Simulation summary

Formula	Case	Theory	Remark	Result
β-Si3N4(0001) with 6.0 surface NH2 and 6.0 surface NH species per square nanometre	reaction N-SiH2Cl* + H → N-SiH2* + HCl (ligand's removal by a hydrogen atom; following N-H* + SiH2Cl2 → N-SiH2Cl* + HCl; the grafted Si is bonded to one NH of the surface), 1.50 nm² cell	ωB97M-V//r2SCAN+rVV10	not checked against measurements	E_ads before reaction (negative = bound) 0.01 eV; energy of the separated products relative to the separated reactants 0.51 eV; E_rxn with the gaseous product still adsorbed, relative to the separated reactants 0.38 eV; energy required to desorb the gaseous product 0.12 eV
clean Si(111)-(2×2) adatom reconstruction	reaction Al(CH3)3(g) → Al(CH3)2* + CH3* (dissociative adsorption; Al(CH3)2 goes to the Si rest atom and CH3 to the Si adatom) at an adatom and the nearest rest atom (bare Si and bare Si), 1.54 nm² cell	r2SCAN+rVV10	not checked against measurements	E_ads before reaction (negative = bound) -1.15 eV; reaction energy from separated reactants to product -2.32 eV
otherwise H-saturated Ge(001)(2×1)	reaction Si(SiH3)4(g) → Si(SiH3)3* + SiH3* (dissociative adsorption) at the two atoms of one dimer (bare Ge and bare Ge), 2.56 nm² cell	r2SCAN+rVV10	not checked against measurements	E_ads before reaction (negative = bound) -0.61 eV; reaction energy from separated reactants to product -2.28 eV
fluorinated In2O3(111) surface of the bixbyite phase at a F coverage of 3.4 nm⁻²	ligand transfer F* + HI → I* + HF, which hands I to a top In atom (originally bonded to 3 O and 3 F), 1.78 nm² cell	r2SCAN+rVV10	not checked against measurements; the reagent may bind far more strongly at the surface's O	E_ads before reaction (negative = bound) -0.32 eV